Computed values

The reaction HfCl4 → HfCl3* + Cl* on bare TiSi2 (C54) (001) (in-plane cell area 1.57 nm²) was studied in r2SCAN+rVV10 (remark: this method missed its lab check on barriers; an unconfirmed saddle; other bonds change too; the saddle may be that of another motion; the slab has a lower form), where its activation barrier (from the adsorbed state) equals 0.12 eV and its transition-state energy (relative to the separated reactants) equals -3.40 eV. Within optB88-vdW//r2SCAN+rVV10, the reaction [C5H7O2]* + MoCl5 → Cl* + [C5H7O2]MoCl4* at a full inhibitor layer of acetylacetone (enol) (bound by Hacac → C5H7O2* + ½ H2; 3.3 per nm²) on bare Mo(110) (1.54 nm² cell) (remark: not checked against measurements; from a constrained structure, not a true saddle; the adsorbed precursor is ionized, so this holds only at about one per cell) is found to have an activation barrier (from the adsorbed state) of 1.23 eV. The reaction Mo(NtBu)2(NMe2)2 → Mo(NtBu)2(NMe2)* + NMe2* (Mo(NtBu)2(NMe2)2 = bis(tert-butylimido)bis(dimethylamido)molybdenum) at a full inhibitor layer of acetic acid (bound by AcOH → C2H3O2* + ½ H2; 5.6 per nm²) on bare TiN(100) (1.78 nm² cell) was studied in optB88-vdW//r2SCAN+rVV10 (remark: not checked against measurements; a higher saddle may lie on the way; a surface atom is drawn up, over an unknown barrier; from a constrained structure, not a true saddle; its electronic state is in doubt; the inhibitors move aside, over an unknown barrier), where its activation barrier (from the adsorbed state) equals 3.52 eV. The ligand transfer F* + SiCl4 → Cl* + SiFCl3, which hands Cl to the added Al atom (originally bonded to 5 F; already with 2 Cl in place of as many F) on α-AlF3(01-12) carrying one AlF3 adspecies (1.92 nm² slab cell) was studied in RPBE//r2SCAN+rVV10 (remark: r2SCAN+rVV10 missed its lab check on barriers; a higher saddle may lie on the way; the barrier may be largely the molecule's release from another site), where its activation barrier (from the adsorbed state) equals 0.85 eV and its transition-state energy (relative to the separated reactants) equals 1.37 eV. The reaction Ge2H6(g) → GeH3* + GeH3* (dissociative adsorption; GeH3 goes to the Si atom and GeH3 to the As atom) at the two atoms of one dimer (bare Si and bare As) on otherwise H-covered Si(001)-2×1 (2.36 nm² cell) was studied in RPBE//r2SCAN+rVV10 (remark: r2SCAN+rVV10 missed its lab check on barriers), where its activation barrier (from the adsorbed state) equals 0.50 eV, its transition-state energy (relative to the separated reactants) equals 0.87 eV, its reverse barrier equals 0.66 eV and its overall barrier (largest rise from any state to a later one) equals 0.87 eV. The reaction MoO2Br* + H2 → MoHOBr(OH)* on NH2/NH-terminated a-Si3N4 (4.3 and 4.3 groups/nm², respectively) following N–H* + MoO2Br2(g) → N–MoO2Br* + HBr(g) (in-plane cell area 1.16 nm²) was studied in optB88-vdW//r2SCAN+rVV10 (remark: not checked against measurements; a lower path may exist; its edge-sharing tetrahedra may be unusually reactive; one patch of a glass that a learned potential made; the precursor's own reaction is doubtful; the slab has a lower form), where its activation barrier (from the adsorbed state) equals 2.03 eV and its transition-state energy (relative to the separated reactants) equals 1.90 eV. The reaction O-H* + Mo(NMe2)4 → O-Mo(NMe2)3* + HNMe2 (Mo(NMe2)4 = tetrakis(dimethylamido)molybdenum) on a-Al2O3 (7.2 OH/nm²) (in-plane cell area 1.11 nm²) was studied in rev-vdW-DF2//r2SCAN+rVV10 (remark: r2SCAN+rVV10 missed its lab check on barriers; a lower path may exist; a lower, reacted state exists; a structure isn't fully relaxed; one patch of a glass that a learned potential made; the slab has a lower form), where its activation barrier (from the adsorbed state) equals 0.27 eV. The etch step (*O)3SiF + CHF3(g) → (*O)2SiF2 + *OCHF2 (CHF3 breaking the Si-O back bond) on α-cristobalite SiO2(101) surface with a coverage of 4.9 F/nm² (A_cell = 1.63 nm²) was studied in rev-vdW-DF2//r2SCAN+rVV10 (remark: r2SCAN+rVV10 missed its lab check on barriers), where its activation barrier (from the adsorbed state) equals 2.68 eV, its transition-state energy (relative to the separated reactants) equals 2.48 eV, its reverse barrier equals 1.90 eV and its overall barrier (largest rise from any state to a later one) equals 2.68 eV. Within HSE06-D3(BJ)//r2SCAN+rVV10, the reaction Ge2H6(g) + H* → GeH3* + GeH4(g) (exchange with a surface group; the molecule's Ge atom gives one of its own H atoms to the leaving group, and takes the surface's) at a surface Si atom at a step's edge on H-passivated Si(001)-(2×1) with nonrebonded SB step edges (in-plane supercell area 4.73 nm²) (remark: not checked against measurements) is found to have an activation barrier (from the adsorbed state) of 1.58 eV, a transition-state energy (relative to the separated reactants) of 1.11 eV, a reverse barrier (from the adsorbed products) of 1.54 eV and an overall barrier (largest rise from any state to a later one, desorption included) of 1.58 eV. Within rev-vdW-DF2//r2SCAN+rVV10, the reaction SiH3* → SiH2* + H* (decomposition of an adsorbed fragment; the group's H moves to a surface Si atom that is three or more bonds from its site, and its Si atom bonds to a surface Si atom that is two bonds from its site) at the two atoms of one dimer (Si-SiH3 and Si-H) on otherwise clean Si(001)-(2×1) with one subsurface C atom directly below the reaction site (in-plane supercell area 2.36 nm²) (remark: r2SCAN+rVV10 missed its lab check on barriers; a state with two lone dangling bonds may have a lower, spin-polarized form; the path was followed in a higher electronic state) is found to have an activation barrier of 0.88 eV and a reverse barrier of 1.77 eV. Within rev-vdW-DF2//r2SCAN+rVV10, the reaction Ru(acac)2(CO)2 → Ru(acac)2(CO)* + CO (Ru(acac)2(CO)2 = bis(acetylacetonato)dicarbonylruthenium) on AlN(0001), with NH2 on three in four of the top Al atoms and NH3 on the rest (1.00 nm² cell) (remark: r2SCAN+rVV10 missed its lab check on barriers; crowded by its periodic images; the polar slab has an unscreened field) is found to have an activation barrier (from the adsorbed state) of 2.12 eV. Within r2SCAN+rVV10, the reaction Si2H6(g) → Si2H5* + H* (dissociative adsorption) at the two atoms of one dimer (bare Ge and bare Ge) on clean Si(001)-2×1 (2.36 nm² cell) (remark: this method missed its lab check on barriers) is found to have an activation barrier (from the adsorbed state) of 0.51 eV, a transition-state energy (relative to the separated reactants) of -0.10 eV, a reverse barrier of 1.82 eV and an overall barrier (largest rise from any state to a later one) of 0.51 eV. The reaction Pt(MeCp)Me3 → Pt(MeCp)Me2* + Me* (dissociative adsorption) on O(2×2)/Ru(0001) (θ = 0.25 ML, hcp hollow) (in-plane supercell area 1.01 nm²) was studied in r2SCAN+rVV10 (remark: this method missed its lab check on barriers; a higher saddle may lie on the way), where its activation barrier (from the adsorbed state) equals 0.54 eV, its transition-state energy (relative to the separated reactants) equals -0.75 eV, its reverse barrier equals 0.51 eV and its overall barrier (largest rise from any state to a later one) equals 0.54 eV. The ligand transfer F* + SiCl4 → Cl* + SiFCl3, which hands Cl to a top Hf atom (originally bonded to 6 F) on a-HfF4 (1.39 nm² slab cell) was studied in HSE06-D3(BJ)//r2SCAN+rVV10 (remark: r2SCAN+rVV10 missed its lab check on barriers; one site of one small amorphous model), where its activation barrier (from the adsorbed state) equals 0.72 eV, its transition-state energy (relative to the separated reactants) equals 0.15 eV, its reverse barrier (from the adsorbed products) equals 0.91 eV and its overall barrier (largest rise from any state to a later one, desorption included) equals 0.72 eV. Within RPBE//r2SCAN+rVV10, the reaction NH3(g) + CH3* → NH2* + CH4(g) (exchange with a surface group; the molecule's H atom bonds to the surface group's C atom, and the rest of the molecule stays on the surface) at a surface Ga atom on otherwise H-covered GaN(0001), with one Al atom in the nearest like top site that isn't bonded to the site (H on three top atoms in four, a neighbouring Ga bears H, 1.05 nm² cell) (remark: not checked against measurements) is found to have an activation barrier (from the adsorbed state) of 1.51 eV, a transition-state energy (relative to the separated reactants) of 0.31 eV and a reverse barrier (from the adsorbed products) of 0.34 eV. The reaction Al-O + NH3 → Al-NH2 + H-O of one molecule with one Al-O bond in HfAl2O5 (amorphous) (at one 1.83 Å bond picked for a low transition state and for a low product, with the attacked Al bonded to 4 O, and the leaving O to 2 Al and 1 Hf at angles of 109° and 132° to the bond) was studied in PBE0-D3(BJ) on r2SCAN+rVV10 geometries (remark: barely checked against measurements; a learned potential made the glass; other bonds change too; probably about 0.2 eV too low, to judge by coupled cluster on molecules; the search is unsure in glasses with a metal; includes the molecule's move from another atom, where it may react more easily), where its activation barrier (from the molecule's lowest state beside the bond) equals 0.84 eV. Within RPBE//r2SCAN+rVV10, the reaction Si2H6(g) → SiH3* + SiH3* (dissociative adsorption) at the two atoms of one dimer (bare Si and bare Si) on Si0.75Ge0.25(001) 2×1 surface with spectator H adatoms away from the reaction site (in-plane supercell area 2.41 nm²) (remark: r2SCAN+rVV10 missed its lab check on barriers; one random arrangement of the alloy) is found to have an activation barrier (from the adsorbed state) of 0.67 eV, a transition-state energy (relative to the separated reactants) of 0.82 eV, a reverse barrier of 2.71 eV and an overall barrier (largest rise from any state to a later one) of 0.82 eV. The reaction Cl* + H* → HCl(g) (recombinative desorption) with one atom from each of two neighbouring top atoms that aren't dimerised (GeH-Cl and GeH-H) on otherwise H-covered Ge(001)-(2×1) with an in-plane strain of −3.0% (in-plane supercell area 2.41 nm²) was studied in rev-vdW-DF2//r2SCAN+rVV10 (remark: r2SCAN+rVV10 missed its lab check on barriers; a lower path may exist), where its activation barrier equals 1.64 eV and its reverse barrier (from the adsorbed products) equals 1.33 eV. The reaction OH* + imidazole → N2C3H3* + H2O on amorphous HfO2 with 6.7 OH per nm² (1.19 nm² cell) was studied in optB88-vdW//r2SCAN+rVV10 (remark: r2SCAN+rVV10 missed its lab check on barriers; one patch of a glass that a learned potential made), where its activation barrier (from the adsorbed state) equals 0.77 eV and its transition-state energy (relative to the separated reactants) equals -0.76 eV. Within PBE0-D3(BJ) on r2SCAN+rVV10 geometries, the reaction Ca-O + H2O → Ca-OH + H-O of one molecule with one Ca-O bond in CaMgSi2O6 (amorphous) (at the bond with the lowest TS energy found) (remark: barely checked against measurements; a learned potential made the glass; probably about 0.2 eV too low, to judge by coupled cluster on molecules; the search is unsure in glasses with a metal; the molecule may have easier ways to react) is found to have an activation barrier (from the molecule's lowest state beside the bond) of 0.31 eV. The ligand transfer F* + SiCl(CH3)3 → Cl* + SiF(CH3)3, which hands Cl to a top Zr atom (originally bonded to 6 F) on (100) face of β-ZrF4 (1.54 nm² slab cell) was studied in ωB97M-V//r2SCAN+rVV10 (remark: r2SCAN+rVV10 missed its lab check on barriers; a lower path may exist), where its activation barrier (from the adsorbed state) equals 1.02 eV, its transition-state energy (relative to the separated reactants) equals -0.06 eV, its reverse barrier (from the adsorbed products) equals 0.97 eV and its overall barrier (largest rise from any state to a later one, desorption included) equals 1.02 eV. The reaction Co(C5H5)(CO)* → Co(C5H5)* + CO* (further dissociation; following CoCp(CO)2 → Co(C5H5)(CO)* + CO*; the grafted Co is bonded to three Ir of the surface) on bare Ir(111) (1.02 nm² cell) was studied in rev-vdW-DF2//r2SCAN+rVV10 (remark: not checked against measurements; a structure isn't fully relaxed; other bonds change too; the saddle may be that of another motion), where its activation barrier (from the start of the path) equals 0.06 eV and its overall barrier (largest rise from any state to a later one) equals 0.06 eV. Within rev-vdW-DF2 on r2SCAN+rVV10 geometries, the reaction Si-N + HF → Si-F + H-N of one molecule with one Si-N bond in amorphous Hf2Si2O5N2 (at one 1.7 Å bond picked as typical, with the attacked Si bonded to 2 O and 2 N, and the leaving N to 3 Si at angles of 122° and 123° to the bond) (remark: barely checked against measurements; a learned potential made the glass; other bonds change too; probably about 0.2 eV too low, to judge by coupled cluster on molecules; the search is unsure in glasses with a metal; includes the molecule's move from another atom, where it may react more easily; the attacked bond doesn't fully break; a higher saddle may lie on the way) is found to have an activation barrier (from the molecule's lowest state beside the bond) of 1.77 eV. The reaction SiMe3(NMe2) → C5H14NSi* + H* (by C-H scission; SiMe3(NMe2) = (dimethylamino)trimethylsilane) on clean Cu(100) surface (in-plane cell area 1.01 nm²) was studied in RPBE//r2SCAN+rVV10 (remark: r2SCAN+rVV10 missed its lab check on barriers), where its activation barrier (from the adsorbed state) equals 1.49 eV and its transition-state energy (relative to the separated reactants) equals 2.16 eV. Within RPBE//r2SCAN+rVV10, the reaction C2H3O2* + H2 → AcOH + H* at a full inhibitor layer of acetic acid (bound by AcOH → C2H3O2* + ½ H2; 7.4 per nm²) on clean W(110) surface (in-plane cell area 1.48 nm²) (remark: r2SCAN+rVV10 missed its lab check on layers' densities and losses) is found to have an activation barrier (from the adsorbed state) of 2.15 eV, a transition-state energy (relative to the separated reactants) of 2.17 eV, a largest barrier from a minimum on the path itself of 1.45 eV, a reaction energy (from the separated reactants to the adsorbed products) of 1.12 eV, a reaction energy (from the separated reactants to the separated products) of -0.09 eV and a desorption energy of the gaseous product of -1.21 eV. The etch step *Re + *Br → ReBr(g) (the Re is an adatom, and takes Br from the terrace) on Re(0001) with 1.0 Br/nm² on the terrace (1.05 nm² slab cell) was studied in RPBE//r2SCAN+rVV10 (remark: not checked against measurements), where its activation barrier equals 0.44 eV and its reverse barrier (from an intermediate) equals 0.11 eV. Within HSE06-D3(BJ)//r2SCAN+rVV10, the reaction Ru(C6H6)(chd) → Ru(C6H6)* + chd (Ru(C6H6)(chd) = (benzene)(1,3-cyclohexadiene)ruthenium) on amorphous TiO2 with 4.1 OH per nm² (1.46 nm² cell) (remark: r2SCAN+rVV10 missed its lab check on barriers; a higher saddle may lie on the way; a lower path may exist; its electronic state is in doubt; one patch of a glass that a learned potential made) is found to have an activation barrier (from the adsorbed state) of 1.48 eV and a transition-state energy (relative to the separated reactants) of 0.17 eV.